{"formula": "Ca2Ir5InB2", "sg": "P4/mbm", "xc": "r2SCAN", "electrons per atom (filled shells, Ir 5d)": 8.1, "band centre from the Fermi level (filled shells, Ir 5d) [eV]": -2.79, "electrons per atom (filled shells, In 5s)": 1.1, "band centre from the Fermi level (filled shells, In 5s) [eV]": -6.68, "electrons per atom (filled shells, In 5p)": 2.5, "band centre from the Fermi level (filled shells, In 5p) [eV]": -3.52}
{"formula": "CaPd2Sn3", "sg": "C2/m", "xc": "r2SCAN", "electrons per atom (filled shells, Pd 4d)": 9.4, "band centre from the Fermi level (filled shells, Pd 4d) [eV]": -3.48, "electrons per atom (filled shells, Sn 5s)": 1.5, "band centre from the Fermi level (filled shells, Sn 5s) [eV]": -7.51, "electrons per atom (filled shells, Sn 5p)": 2.8, "band centre from the Fermi level (filled shells, Sn 5p) [eV]": -3.30}
{"formula": "calcium magnesium silicide", "sg": "P21/m", "xc": "r2SCAN", "electrons per atom (filled shells, Si 3p)": 4.4, "band centre from the valence band top (filled shells, Si 3p) [eV]": -1.96}
{"formula": "Mg3AgGa12", "sg": "P4/mmm", "xc": "r2SCAN", "electrons per atom (filled shells, Ag 4d)": 9.7, "band centre from the Fermi level (filled shells, Ag 4d) [eV]": -5.37, "electrons per atom (filled shells, Ga 4s)": 1.3, "band centre from the Fermi level (filled shells, Ga 4s) [eV]": -5.60, "electrons per atom (filled shells, Ga 4p)": 2.1, "band centre from the Fermi level (filled shells, Ga 4p) [eV]": -4.00}
{"formula": "oxammite ((NH4)2C2O4·H2O)", "xc": "r2SCAN+rVV10", "electrons per atom (filled shells, C 2p)": 1.9, "band centre from the valence band top (filled shells, C 2p) [eV]": -6.09, "electrons per atom (filled shells, H 1s)": 0.4, "band centre from the valence band top (filled shells, H 1s) [eV]": -7.17, "electrons per atom (filled shells, O 2p)": 4.8, "band centre from the valence band top (filled shells, O 2p) [eV]": -3.12}
{"formula": "LiAg2ZnCl6", "sg": "P1", "xc": "r2SCAN", "electrons per atom (filled shells, Ag 4d)": 9.7, "band centre from the Fermi level (filled shells, Ag 4d) [eV]": -2.65, "electrons per atom (filled shells, Zn 3d)": 10, "band centre from the Fermi level (filled shells, Zn 3d) [eV]": -6.15, "electrons per atom (filled shells, Cl 3p)": 5.6, "band centre from the Fermi level (filled shells, Cl 3p) [eV]": -2.63}
{"formula": "LaMgAuSi2", "sg": "I-4m2", "xc": "r2SCAN", "electrons per atom (filled shells, La 5d)": 2.4, "band centre from the Fermi level (filled shells, La 5d) [eV]": -3.04, "electrons per atom (filled shells, La 4f)": 0.2, "band centre from the Fermi level (filled shells, La 4f) [eV]": -1.90, "electrons per atom (filled shells, Au 5d)": 9.6, "band centre from the Fermi level (filled shells, Au 5d) [eV]": -5.81}
{"formula": "Mn3Rh5", "sg": "Amm2", "xc": "r2SCAN", "electrons per atom (filled shells, Mn 3d)": 5.5, "band centre from the Fermi level (filled shells, Mn 3d) [eV]": -3.06, "electrons per atom (filled shells, Rh 4d)": 8.3, "band centre from the Fermi level (filled shells, Rh 4d) [eV]": -2.85}
{"formula": "La11Fe4Ge6", "sg": "C2/m", "xc": "r2SCAN", "electrons per atom (filled shells, La 5d)": 2.2, "band centre from the Fermi level (filled shells, La 5d) [eV]": -1.62, "electrons per atom (filled shells, La 4f)": 0.2, "band centre from the Fermi level (filled shells, La 4f) [eV]": -1.15, "electrons per atom (filled shells, Fe 3d)": 6.6, "band centre from the Fermi level (filled shells, Fe 3d) [eV]": -2.58}
{"formula": "CsHgRhCl6", "sg": "P312", "xc": "r2SCAN+rVV10", "electrons per atom (filled shells, Cs 5p)": 6.0, "band centre from the valence band top (filled shells, Cs 5p) [eV]": -6.94, "electrons per atom (filled shells, Hg 5d)": 10, "band centre from the valence band top (filled shells, Hg 5d) [eV]": -5.45, "electrons per atom (filled shells, Rh 4d)": 7.6, "band centre from the valence band top (filled shells, Rh 4d) [eV]": -1.97}
{"formula": "Rh4Zn2GaSi", "sg": "P4/mmm", "xc": "r2SCAN", "electrons per atom (filled shells, Ga 4p)": 2.4, "band centre from the Fermi level (filled shells, Ga 4p) [eV]": -4.42, "electrons per atom (filled shells, Si 3p)": 2.8, "band centre from the Fermi level (filled shells, Si 3p) [eV]": -5.01}
{"formula": "Mg9In2Al", "sg": "P4/mmm", "xc": "r2SCAN", "electrons per atom (filled shells, In 5s)": 1.7, "band centre from the Fermi level (filled shells, In 5s) [eV]": -5.61, "electrons per atom (filled shells, In 5p)": 3.5, "band centre from the Fermi level (filled shells, In 5p) [eV]": -2.51, "electrons per atom (filled shells, Al 3p)": 3.5, "band centre from the Fermi level (filled shells, Al 3p) [eV]": -2.42}
{"formula": "V2MoSe2S4", "sg": "P3m1", "xc": "r2SCAN+rVV10", "electrons per atom (filled shells, S 3p)": 4.4, "band centre from the Fermi level (filled shells, S 3p) [eV]": -3.45}
{"formula": "Ca3PdGa3Si2", "sg": "P-62m", "xc": "r2SCAN", "electrons per atom (filled shells, Si 3p)": 3.5, "band centre from the Fermi level (filled shells, Si 3p) [eV]": -2.14}
{"formula": "La2W3Si4", "sg": "P21/c", "xc": "r2SCAN", "electrons per atom (filled shells, Si 3p)": 2.8, "band centre from the Fermi level (filled shells, Si 3p) [eV]": -3.53}
{"formula": "BaCuInS3", "sg": "Cmcm", "xc": "r2SCAN", "electrons per atom (filled shells, Ba 5p)": 6.0, "band centre from the valence band top (filled shells, Ba 5p) [eV]": -13.02, "electrons per atom (filled shells, Cu 3d)": 9.8, "band centre from the valence band top (filled shells, Cu 3d) [eV]": -1.47, "electrons per atom (filled shells, In 5s)": 0.9, "band centre from the valence band top (filled shells, In 5s) [eV]": -6.76}